Simulation summary

r2SCAN with half a core hole run on amorphous InGaZnO4 of low density (5.24 g/cm³), O atom (neighbours Ga at 1.91 Å (which has 5 O), In at 2.03 Å (5 O), In at 2.15 Å (7 O), In at 2.51 Å (6 O)), defect-free, quenched sample 2, 1 eV broadening, energy scale calibrated to ZnO's measured peak (remark: not checked against measurements; a learned potential made the glass) finished: X-ray absorption cross-section σ at O K-edge peak 1 of 4 = 1.11 Mb, O K-edge XAS intensity at the top of peak 2 of 4 (as a cross section) = 0.91 Mb, O K-edge XANES peak cross-section (peak 3 of 4) = 0.84 Mb, oxygen K-edge X-ray absorption cross section at peak 4 of 4 = 0.53 Mb